Calculated properties

[r2SCAN+U] MgTaMoO6 [P42nm]: J_s = 0.12 T
[r2SCAN] Ce2O2Te [I4/mmm]: J_s = 0.22 T